| crystal | space group | method | result |
|---|---|---|---|
| HgCd<sub>5</sub>O<sub>6</sub> | C2/m | r2SCAN | RMS atomic displacement (O, a axis, 298 K) 0.096 Å; RMS atomic displacement (O, b axis, 298 K) 0.096 Å; rms thermal displacement of O atoms parallel to c at 298 K 0.097 Å |
| Ba(ClO3)2 | Fdd2 | r2SCAN | RMS atomic displacement (O, a axis, 298 K) 0.180 Å; RMS atomic displacement (O, b axis, 298 K) 0.172 Å; rms thermal displacement of O atoms parallel to c at 298 K 0.197 Å |
| YWN3 | Pm | r2SCAN | RMS atomic displacement (Y, a axis, 298 K) 0.069 Å; RMS atomic displacement (Y, b axis, 298 K) 0.062 Å; rms thermal displacement of Y atoms parallel to c at 298 K 0.070 Å; RMS atomic displacement (W, a axis, 298 K) 0.069 Å; RMS atomic displacement (W, b axis, 298 K) 0.052 Å; rms thermal displacement of W atoms parallel to c at 298 K 0.060 Å |
| Mg<sub>4</sub>HgS<sub>5</sub> | R3m | r2SCAN | rms thermal displacement of Mg atoms parallel to c at 298 K 0.119 Å; Mg RMS displacement ⊥ c at 298 K 0.115 Å; rms thermal displacement of Hg atoms parallel to c at 298 K 0.187 Å; Hg RMS displacement ⊥ c at 298 K 0.183 Å; rms thermal displacement of S atoms parallel to c at 298 K 0.117 Å; S RMS displacement ⊥ c at 298 K 0.118 Å |
| NbO<sub>2</sub>I | Pnma | r2SCAN+rVV10 | RMS atomic displacement (I, a axis, 298 K) 0.092 Å; RMS atomic displacement (I, b axis, 298 K) 0.096 Å; rms thermal displacement of I atoms parallel to c at 298 K 0.114 Å |
| NH<sub>4</sub>NaPO<sub>3</sub>F·H<sub>2</sub>O | Pc | r2SCAN+rVV10 | RMS atomic displacement (Na, a axis, 298 K) 0.135 Å; RMS atomic displacement (Na, b axis, 298 K) 0.131 Å; rms thermal displacement of Na atoms parallel to c at 298 K 0.139 Å; RMS atomic displacement (P, a axis, 298 K) 0.102 Å; RMS atomic displacement (P, b axis, 298 K) 0.110 Å; rms thermal displacement of P atoms parallel to c at 298 K 0.106 Å |
| Sr<sub>3</sub>AcFe<sub>2</sub>O<sub>8</sub> | Amm2 | r2SCAN+U | RMS atomic displacement (Sr, a axis, 298 K) 0.081 Å; RMS atomic displacement (Sr, b axis, 298 K) 0.081 Å; rms thermal displacement of Sr atoms parallel to c at 298 K 0.068 Å; RMS atomic displacement (Fe, a axis, 298 K) 0.056 Å; RMS atomic displacement (Fe, b axis, 298 K) 0.057 Å; rms thermal displacement of Fe atoms parallel to c at 298 K 0.072 Å |
| Ga<sub>5</sub>P<sub>3</sub>Te<sub>3</sub> | Pmm2 | r2SCAN+rVV10 | RMS atomic displacement (Te, a axis, 298 K) 0.117 Å; RMS atomic displacement (Te, b axis, 298 K) 0.096 Å; rms thermal displacement of Te atoms parallel to c at 298 K 0.098 Å |
| Cu<sub>2</sub>SnTe<sub>3</sub> | Imm2 | r2SCAN+rVV10 | RMS atomic displacement (Te, a axis, 298 K) 0.113 Å; RMS atomic displacement (Te, b axis, 298 K) 0.109 Å; rms thermal displacement of Te atoms parallel to c at 298 K 0.111 Å |
| Ag<sub>2</sub>CdSiSeS<sub>3</sub> | Cm | r2SCAN | RMS atomic displacement (Si, a axis, 298 K) 0.102 Å; RMS atomic displacement (Si, b axis, 298 K) 0.100 Å; rms thermal displacement of Si atoms parallel to c at 298 K 0.106 Å; RMS atomic displacement (Se, a axis, 298 K) 0.113 Å; RMS atomic displacement (Se, b axis, 298 K) 0.168 Å; rms thermal displacement of Se atoms parallel to c at 298 K 0.133 Å |
| CuCdAlTe3 | Cm | r2SCAN+rVV10 | RMS atomic displacement (Al, a axis, 298 K) 0.112 Å; RMS atomic displacement (Al, b axis, 298 K) 0.114 Å; rms thermal displacement of Al atoms parallel to c at 298 K 0.113 Å; RMS atomic displacement (Te, a axis, 298 K) 0.111 Å; RMS atomic displacement (Te, b axis, 298 K) 0.113 Å; rms thermal displacement of Te atoms parallel to c at 298 K 0.110 Å |
| BaCu<sub>2</sub>SiSeS<sub>3</sub> | P1 | r2SCAN | RMS atomic displacement (S, a axis, 298 K) 0.104 Å; RMS atomic displacement (S, b axis, 298 K) 0.101 Å; rms thermal displacement of S atoms parallel to c at 298 K 0.127 Å |
| BiI<sub>2</sub>Br | C2/m | r2SCAN+rVV10 | RMS atomic displacement (Br, a axis, 298 K) 0.199 Å; RMS atomic displacement (Br, b axis, 298 K) 0.155 Å; rms thermal displacement of Br atoms parallel to c at 298 K 0.195 Å |
| SrRh2(P2O7)2 | P-1 | r2SCAN | RMS atomic displacement (Sr, a axis, 298 K) 0.138 Å; RMS atomic displacement (Sr, b axis, 298 K) 0.079 Å; rms thermal displacement of Sr atoms parallel to c at 298 K 0.111 Å; RMS atomic displacement (Rh, a axis, 298 K) 0.058 Å; RMS atomic displacement (Rh, b axis, 298 K) 0.056 Å; rms thermal displacement of Rh atoms parallel to c at 298 K 0.059 Å |
| Y(CH3ON)2(HCO2)3 | C2 | r2SCAN | RMS atomic displacement (Y, a axis, 298 K) 0.085 Å; RMS atomic displacement (Y, b axis, 298 K) 0.101 Å; rms thermal displacement of Y atoms parallel to c at 298 K 0.096 Å; RMS atomic displacement (C, a axis, 298 K) 0.146 Å; RMS atomic displacement (C, b axis, 298 K) 0.146 Å; rms thermal displacement of C atoms parallel to c at 298 K 0.135 Å |
| Ti(H2PO4)(PO4) | P21/c | r2SCAN+rVV10 | RMS atomic displacement (P, a axis, 298 K) 0.071 Å; RMS atomic displacement (P, b axis, 298 K) 0.091 Å; rms thermal displacement of P atoms parallel to c at 298 K 0.079 Å; RMS atomic displacement (O, a axis, 298 K) 0.107 Å; RMS atomic displacement (O, b axis, 298 K) 0.129 Å; rms thermal displacement of O atoms parallel to c at 298 K 0.110 Å |
| Mg<sub>3</sub>ZnO<sub>4</sub> | Cm | r2SCAN | RMS atomic displacement (O, a axis, 298 K) 0.080 Å; RMS atomic displacement (O, b axis, 298 K) 0.077 Å; rms thermal displacement of O atoms parallel to c at 298 K 0.077 Å |
| CaAl<sub>2</sub>Sb<sub>2</sub>O<sub>7</sub> | R32 | r2SCAN | rms thermal displacement of O atoms parallel to c at 298 K 0.111 Å; O RMS displacement ⊥ c at 298 K 0.103 Å |
| SnGeTe<sub>2</sub> | R3m | r2SCAN+rVV10 | rms thermal displacement of Sn atoms parallel to c at 298 K 0.134 Å; Sn RMS displacement ⊥ c at 298 K 0.128 Å; rms thermal displacement of Ge atoms parallel to c at 298 K 0.131 Å; Ge RMS displacement ⊥ c at 298 K 0.122 Å; rms thermal displacement of Te atoms parallel to c at 298 K 0.138 Å; Te RMS displacement ⊥ c at 298 K 0.112 Å |
| Cd<sub>3</sub>O<sub>2</sub>S | Cc | r2SCAN | RMS atomic displacement (Cd, a axis, 298 K) 0.127 Å; RMS atomic displacement (Cd, b axis, 298 K) 0.124 Å; rms thermal displacement of Cd atoms parallel to c at 298 K 0.129 Å; RMS atomic displacement (O, a axis, 298 K) 0.114 Å; RMS atomic displacement (O, b axis, 298 K) 0.111 Å; rms thermal displacement of O atoms parallel to c at 298 K 0.115 Å |
| Sn3GeO5 | P21 | r2SCAN | RMS atomic displacement (Sn, a axis, 298 K) 0.119 Å; RMS atomic displacement (Sn, b axis, 298 K) 0.100 Å; rms thermal displacement of Sn atoms parallel to c at 298 K 0.126 Å; RMS atomic displacement (Ge, a axis, 298 K) 0.082 Å; RMS atomic displacement (Ge, b axis, 298 K) 0.088 Å; rms thermal displacement of Ge atoms parallel to c at 298 K 0.077 Å |
| BaHfGe<sub>2</sub>O<sub>7</sub> | C2 | r2SCAN | RMS atomic displacement (Ba, a axis, 298 K) 0.084 Å; RMS atomic displacement (Ba, b axis, 298 K) 0.077 Å; rms thermal displacement of Ba atoms parallel to c at 298 K 0.108 Å; RMS atomic displacement (Hf, a axis, 298 K) 0.061 Å; RMS atomic displacement (Hf, b axis, 298 K) 0.064 Å; rms thermal displacement of Hf atoms parallel to c at 298 K 0.065 Å |
| CuIn<sub>2</sub>AsS<sub>2</sub> | I-4m2 | r2SCAN | rms thermal displacement of S atoms parallel to c at 298 K 0.110 Å; S RMS displacement ⊥ c at 298 K 0.103 Å |
| Zn<sub>5</sub>SeS<sub>4</sub> | I-4m2 | r2SCAN | rms thermal displacement of Zn atoms parallel to c at 298 K 0.107 Å; Zn RMS displacement ⊥ c at 298 K 0.104 Å; rms thermal displacement of Se atoms parallel to c at 298 K 0.094 Å; Se RMS displacement ⊥ c at 298 K 0.094 Å; rms thermal displacement of S atoms parallel to c at 298 K 0.094 Å; S RMS displacement ⊥ c at 298 K 0.091 Å |